Computed values

r²SCAN predicts that SnIn₂Zn (P4/mmm, tetragonal) has a mean Bader basin volume (Zn) of 18.4 Å³, a mean Bader basin volume (In) of 24.0 Å³ and a mean Bader basin volume (Sn) of 27.9 Å³. r2SCAN shifted to the HSE06 gap gives CoSrIO₆ (P312, trigonal) a refractive index at 589 nm (across c) of 2.01 and a refractive index at 589 nm (along c) of 1.85. r2SCAN+rVV10 gives TiSbS4 (P2/m) a mean Bader charge (Ti) of 1.86 e, a mean Bader charge (Sb) of 1.55 e and a mean Bader charge (S) of -0.85 e. r²SCAN predicts that Hf₂Sc₂N₃ (C2/m, monoclinic) has an interband ε2 (3 eV) of 8.1 and an interband ε2 (5 eV) of 4.7. r2SCAN+U predicts that NiPO₄ (Pnma, orthorhombic) has an electrons per atom (filled shells, Ni 3d) of 8.0, a band centre from the Fermi level (filled shells, Ni 3d) of -3.26 eV, an electrons per atom (filled shells, P 3p) of 1.0, a band centre from the Fermi level (filled shells, P 3p) of -5.34 eV, an electrons per atom (filled shells, O 2p) of 5.0 and a band centre from the Fermi level (filled shells, O 2p) of -3.28 eV. r²SCAN gives CrAgGeSe₃ (Cmcm, orthorhombic) an electron density of states mass of 3.0 m_e, an effective density of conduction states at 300 K of 1.3e+20 per cm³, a distance to the next conduction band of its spin of 0.02 eV, a hole mass of 1.7 m_e, a hole density of states mass of 5.0 m_e and an effective density of valence states at 300 K of 2.8e+20 per cm³. r²SCAN predicts that Mo₂AgK₃O₈ (P3̄m1, trigonal) has a nearest neighbours (Mo–O) of 1.76 Å, a nearest neighbours (Ag–O) of 2.42 Å and a nearest neighbours (K–O) of 2.54 Å. r²SCAN gives InSc₈S₄ (I4/m, tetragonal) a quadrupole coupling size (S) of 1.88 MHz and a highest NQR line (S) of 0.945 MHz. r2SCAN+rVV10 gives ordered PdTe₁.₅Se₀.₅ (C2/m, monoclinic) a nearest neighbours (Pd–Se) of 2.53 Å and a nearest neighbours (Pd–Te) of 2.66 Å. r²SCAN gives Au₄Ge₂Bi₃ (P1̄, triclinic) an absorption of a small sphere in water (400 to 700 nm) of 9.9 μm²/μm³ and an absorption of a small sphere in water (700 to 1350 nm) of 2.8 μm²/μm³. r2SCAN shifted to the HSE06 gap gives CaBiVO5 (Pbca) an onset of direct absorption at 1 per μm of 4.68 eV, a calculated onset above band gap of 0.06 eV, an onset of direct absorption at 10 per μm of 4.73 eV, a direct absorption at 589 nm of 0.00 per μm and an efficiency of an ideal solar cell 0.5 μm thick by direct absorption of 0.0 %. r2SCAN+U predicts that spodiosite-type CrCa₂O₄Cl has a quadrupole coupling size (Cl) of 7.94 MHz and a highest NQR line (Cl) of 4.07 MHz. r2SCAN+rVV10 gives TcRbCl₆ (R3̄m, rhombohedral) a plasma frequency of 0.92 eV, a rms Fermi velocity of 1.76 ×10⁵ m/s, a resistivity times mean free path of 105 ×10⁻¹⁶ Ω m², a lowest plasma frequency of 0.72 eV, a highest plasma frequency of 1.00 eV and a resistivity times mean free path along best axis of 89.8 ×10⁻¹⁶ Ω m². r2SCAN+U+rVV10 gives VDyKCl₆ (P3̄1c, trigonal) a nearest neighbours (V–Cl) of 2.51 Å, a nearest neighbours (Dy–Cl) of 2.63 Å and a nearest neighbours (K–Cl) of 3.07 Å. r²SCAN predicts that Zn₃Ca₃Si (C2/m, monoclinic) has a states at the Fermi level of 0.54 per eV per atom. r²SCAN predicts that RuSmGe (Pnma, orthorhombic) has an interband ε2 (0.5 eV) of 39, an interband ε2 (0.75 eV) of 31, an interband ε2 (1 eV) of 27, an interband ε2 (1.25 eV) of 24, an interband ε2 (1.5 eV) of 25 and an interband ε2 (2 eV) of 16. r2SCAN+rVV10 gives Sr2Ca2BiSbO (I4mm) a bulk over shear modulus of 1.41, a longitudinal sound speed of 4.30 km/s, a transverse sound speed of 2.60 km/s, a mean sound speed of 2.87 km/s, a Debye temperature of 282 K and a minimum lattice thermal conductivity of 0.58 W/(m K). r2SCAN+rVV10 gives TaRaCsS₄ (P2₁/m, monoclinic) a volume of 33 Å³ per atom. r²SCAN gives SrMg4Sn2 (P42/mnm) a permittivity at 633 nm (ε1) of 4.8 and a permittivity at 633 nm (ε2) of 25. r²SCAN predicts that Zr₄CNS₂ (P3̄m1, trigonal) (remark: metallic, and in good metals electrons carry most of the heat) has a bulk over shear modulus of 1.63, a longitudinal sound speed of 7.15 km/s, a transverse sound speed of 4.16 km/s, a mean sound speed of 4.61 km/s, a Debye temperature of 554 K and a minimum lattice thermal conductivity of 1.4 W/(m K). r2SCAN+U predicts that MnZnBi₂O₆ (R3, rhombohedral) has an energy above hull of 27 meV/atom, a density of 8.70 g/cm³ and a formation energy with spin-orbit coupling of -1.484 eV/atom. r²SCAN predicts that SrSiH (R3̄m, rhombohedral) has an interband ε2 (3 eV) of 6.6 and an interband ε2 (5 eV) of 5.9. r2SCAN+U gives Mn₂Lu₂O₇ (Fd3̄m, cubic) a formation energy of -2.9 eV per atom. r²SCAN predicts that cubic Laves phase Ir₂U has a unscreened plasma energy of free electrons of 3.46 eV, a plasmonic quality −ε1/ε2 at 633 nm of 0.02, a sunlight absorbed by an opaque piece of 36 %, a daylight through a 10 nm film of 12 % and a mean interband ε2 from 800 to 2500 nm of 55.